First-principles data

* Si2CN4 in Aea2, Be on Si's site: DD-RSH-CAM zero phonon line (electron capture at charge -1) 4.73 eV, relaxation energy (electron capture at charge -1) 0.83 eV, mean phonon energy (electron capture at charge -1) 115 meV, lower bound on the Huang Rhys factor (electron capture at charge -1) 7.2, classical barrier to nonradiative capture (electron capture at charge -1) 4.62 eV, emission peak if radiative (electron capture at charge -1) 3.91 eV
* MgZnSe2 in #115, Zn-site Ru, alloy with an ordered atomic arrangement: HSE zero phonon line (hole capture at charge -1) 2.28 eV, relaxation energy (hole capture at charge -1) 0.23 eV, mean phonon energy (hole capture at charge -1) 35 meV, lower bound on the Huang Rhys factor (hole capture at charge -1) 6.5, classical barrier to nonradiative capture (hole capture at charge -1) 4.63 eV, emission peak if radiative (hole capture at charge -1) 2.05 eV
* Ga7AlAs8 in #216, N in an interstitial position, alloy with an ordered atomic arrangement: HSE (remark: a lower state may be missing; this method missed its lab check on levels) zero phonon line (electron capture at charge 0) 0.41 eV, relaxation energy (electron capture at charge 0) 0.44 eV, mean phonon energy (electron capture at charge 0) 34 meV, lower bound on the Huang Rhys factor (electron capture at charge 0) 13.0, classical barrier to nonradiative capture (electron capture at charge 0) 0.00 eV
* Ga3AlP4 in #215, Al-site Hf, alloy with an ordered atomic arrangement: HSE (remark: this method missed its lab check on levels) zero phonon line (hole capture at charge 0) 1.68 eV, relaxation energy (hole capture at charge 0) 0.09 eV, emission peak if radiative (hole capture at charge 0) 1.59 eV, emission width at 300 K (hole capture at charge 0) 0.16 eV
* 2H-molybdenum diselenide, Mo-site Ir: r2SCAN+rVV10 with HSE06 band edges (remark: a lower state may be missing) zero phonon line (electron capture at charge +1) 0.77 eV, relaxation energy (electron capture at charge +1) 0.08 eV, emission width at 300 K (electron capture at charge +1) 0.15 eV
* rhombohedral BaTiO3 in R3m, Bi on Ba's site: HSE zero phonon line (hole capture at charge 0) 3.37 eV, relaxation energy (hole capture at charge 0) 0.91 eV, mean phonon energy (hole capture at charge 0) 83 meV, lower bound on the Huang Rhys factor (hole capture at charge 0) 10.9, classical barrier to nonradiative capture (hole capture at charge 0) 1.68 eV, emission peak if radiative (hole capture at charge 0) 2.47 eV
* GaAl3P4 in #215, Ga-site Sr, alloy with an ordered atomic arrangement: r2SCAN with HSE06 band edges (remark: this method missed its lab check on levels) zero phonon line (electron capture at charge 0) 1.55 eV, relaxation energy (electron capture at charge 0) 0.26 eV, mean phonon energy (electron capture at charge 0) 25 meV, classical barrier to nonradiative capture (electron capture at charge 0) 1.58 eV, emission width at 300 K (electron capture at charge 0) 0.29 eV
* magnesium aluminate spinel, Fe in an interstitial position: DD-RSH-CAM (remark: a lower state may be missing; this method missed its lab check on levels) zero phonon line (electron capture at charge +3) 5.46 eV, relaxation energy (electron capture at charge +3) 1.51 eV, mean phonon energy (electron capture at charge +3) 74 meV, classical barrier to nonradiative capture (electron capture at charge +3) 2.57 eV, emission peak if radiative (electron capture at charge +3) 3.94 eV, emission width at 300 K (electron capture at charge +3) 0.84 eV
* InAlP2 in #115, In-site vanadium: HSE (remark: this method missed its lab check on levels) zero phonon line (hole capture at charge -1) 1.62 eV, relaxation energy (hole capture at charge -1) 0.20 eV, mean phonon energy (hole capture at charge -1) 37 meV, lower bound on the Huang Rhys factor (hole capture at charge -1) 5.5, classical barrier to nonradiative capture (hole capture at charge -1) 2.49 eV, emission peak if radiative (hole capture at charge -1) 1.42 eV
* LiNbO3-type lithium tantalate, Ta-site Bi: r2SCAN with HSE06 band edges zero phonon line (hole capture at charge -2) 2.79 eV, relaxation energy (hole capture at charge -2) 0.87 eV, mean phonon energy (hole capture at charge -2) 80 meV, lower bound on the Huang Rhys factor (hole capture at charge -2) 10.9, classical barrier to nonradiative capture (hole capture at charge -2) 1.06 eV, emission width at 300 K (hole capture at charge -2) 0.65 eV
* cubic aluminum phosphide, Au in an interstitial position: HSE (remark: a lower state may be missing; a charge may not be stable; this method missed its lab check on levels) zero phonon line (hole capture at charge 0) 2.08 eV, relaxation energy (hole capture at charge 0) 0.40 eV, mean phonon energy (hole capture at charge 0) 29 meV, classical barrier to nonradiative capture (hole capture at charge 0) 1.78 eV, emission peak if radiative (hole capture at charge 0) 1.68 eV, emission width at 300 K (hole capture at charge 0) 0.35 eV
* cubic lanthanum oxide, Ar in an interstitial position: r2SCAN with HSE06 band edges (remark: the carriers may be the host's own; a lower state may be missing) zero phonon line (hole capture at charge -1) 4.46 eV, relaxation energy (hole capture at charge -1) 0.89 eV, mean phonon energy (hole capture at charge -1) 45 meV, lower bound on the Huang Rhys factor (hole capture at charge -1) 19.7, classical barrier to nonradiative capture (hole capture at charge -1) 3.61 eV, emission width at 300 K (hole capture at charge -1) 0.56 eV
* InAl3As4 in #215, In-site Ti, alloy with an ordered atomic arrangement: r2SCAN with HSE06 band edges (remark: this method missed its lab check on levels) zero phonon line (electron capture at charge +1) 1.23 eV, relaxation energy (electron capture at charge +1) 0.14 eV, mean phonon energy (electron capture at charge +1) 36 meV, lower bound on the Huang Rhys factor (electron capture at charge +1) 3.8, classical barrier to nonradiative capture (electron capture at charge +1) 2.18 eV, emission width at 300 K (electron capture at charge +1) 0.21 eV
* InAl7N8 in #8, In-site Au, alloy with an ordered atomic arrangement: r2SCAN with HSE06 band edges zero phonon line (electron capture at charge 0) 2.31 eV, relaxation energy (electron capture at charge 0) 0.51 eV, mean phonon energy (electron capture at charge 0) 68 meV, classical barrier to nonradiative capture (electron capture at charge 0) 1.57 eV, emission width at 300 K (electron capture at charge 0) 0.47 eV
* Mg3CdTe4 in #215, C in an interstitial position, alloy with an ordered atomic arrangement: r2SCAN+rVV10 with HSE06 band edges (remark: a lower state may be missing) zero phonon line (electron capture at charge +1) 1.96 eV, relaxation energy (electron capture at charge +1) 1.86 eV
* wurtzite BeO in P63mc, interstitial Pt: r2SCAN with HSE06 band edges (remark: a lower state may be missing) zero phonon line (electron capture at charge +1) 5.97 eV, relaxation energy (electron capture at charge +1) 1.15 eV, mean phonon energy (electron capture at charge +1) 104 meV, lower bound on the Huang Rhys factor (electron capture at charge +1) 11.0, classical barrier to nonradiative capture (electron capture at charge +1) 5.07 eV, emission width at 300 K (electron capture at charge +1) 0.83 eV